At the DFT-PBEsol level, ZrTiSi2O8 (space group C222) shows a ΔH_f of -2.91 eV atom⁻¹.
At the HISS+SOC level, C15 Be2Cu shows an average DOS within approximately ±0.2 eV of the Fermi level of 0.131 states/eV per atom.
According to DFT-PBEsol, Cu2CdSiS4 (space group I-42m) has an incompressibility of 86 GPa.
At the SCAN0 level, MgCuP (space group P63mc) shows a calculated E_g^dir of 2.093 eV.
According to DFT-PBEsol, Co2ZrGe2 (space group I4/mmm) has an average DOS within approximately ±0.4 eV of the Fermi level of 0.703 states/eV per atom.
According to DFT (r2SCAN), W6PbGe2P3 (space group Cmm2) has a volume per atom of 15.8 Å³ per atom.
According to DFT-PBEsol, silica (SiO2) (space group Cc) (+1.6% (010) biaxial strain, out-of-plane dimension fixed) has a lowest zone-centre optic mode frequency (negative when imaginary) of 17.99 cm^-1, a ⟨ε_∞⟩ of 2.188 and a mean long-wavelength refractive index of 1.479. Measurements on unstrained SiO2 (amorphous) find an electronic permittivity of 2.13. Measurements on unstrained SiO2 (tridymite, Cc) find a refractive index of 1.47 (at 589 nm, average over directions).
According to DFT (LDA), Cd2C3 (space group C2/m) has a calculated E_g of 0.15 eV.
At the BLYP level, barium metatantalate (BaTa2O6) (space group P-31m) (+1.6% (0001) biaxial strain, out-of-plane dimension fixed) shows a calculated E_g of 3.92 eV. Experiment gives unstrained BaTa2O6 (orthorhombic) a band gap of 4.1 eV.
At the PBEsol+SOC level, L10 PtPd (space group P4/mmm) (on the lattice of MnPd) shows a calculated E_g of 0.00 eV.
At the HLE17 level, Sr2CoZnO2Se2 (space group P3m1) (remark: not the ground state) shows a total magnetic moment per atom of 0.37 Bohr magnetons per atom.
According to hybrid DFT (HSE06), Y3PtAl3Sn2 (space group P-62m) (on the lattice of Y3CoAl3Sn2) has an average DOS within approximately ±0.2 eV of the Fermi level of 0.392 states/eV per atom.
According to DFT (r2SCAN), Y2ZrO5 (space group Cmcm) has an effective mass of electrons of 0.82 m_e.
At the DFT-PBEsol level, In7PAs6 (space group R3m) (+2% [11-20] uniaxial strain, lateral dimensions fixed) (remark: without LO-TO splitting) shows a maximum zone-center phonon frequency (no LO-TO splitting) of 303 cm^-1.
According to hybrid DFT (HSE06), Zr2SSeTe2 (space group P3m1) (-3% biaxial strain in the (0001) plane) has an average DOS within approximately ±0.2 eV of the Fermi level of 0.168 states/eV per atom.
According to DFT (r2SCAN), GaSc4N5 (space group I4/m) has a stiffness matrix element C13 of 125.4 GPa, a stiffness matrix element C33 of 383.9 GPa, a stiffness matrix element C44 of 170.7 GPa, a Poisson's ratio (Voigt–Reuss–Hill average) of 0.222, a v_L (polycrystal) of 9.239 km/s and a polycrystalline shear wave velocity of 5.520 km/s.